bare Ru(0001) vs. methylated a-SiO2 as a SiOCH model (2.8 nm⁻² Si-CH3, 1.4 nm⁻² OH), initial uptake of dicarbonyl(cyclopentadienyl)cobalt after the inhibitor acetylacetone (enol) (100 Pa; a layer with a one-molecule gap in each cell wherever it stays), precursor supplied at 10 Pa / transition-state theory on rev-vdW-DF2//r2SCAN+rVV10 (no better than guessing on published processes) (remark: this method missed its lab check on sticking probabilities; first steps on ideal surfaces, not a film's selectivity; one patch of a glass that a learned potential made; the slab may have a lower form; this approach missed its lab check on selectivity; uptake on Ru(0001) is rough) / base-10 logarithm of the uptake rate on Ru(0001) relative to SiOCH at 150 °C 18.3 / base-10 logarithm of the uptake rate on Ru(0001) relative to SiOCH at 250 °C 15.6 / base-10 logarithm of the uptake rate on Ru(0001) relative to SiOCH at 350 °C 13.8